First-principles data

TbZr3NbGa3 (C2/m)
functional: DFT-PBE
bulk modulus K: 102 GPa

trigonal Li₃Nd₂LuSe₂S₄ (P-3m1, No. 164), (0001) face, another termination
functional: DFT (r2SCAN)
remark: may be polar
surface energy: 1.00 J/m2

CsVF3 (P63/mmc), transition: Néel
functional: r2SCAN+U fit to orders, Monte Carlo
Néel temperature from energy mapping: 86 K

AgRhTe4 (P21/c)
functional: DFT (r2SCAN)
formation enthalpy: -0.26 eV atom⁻¹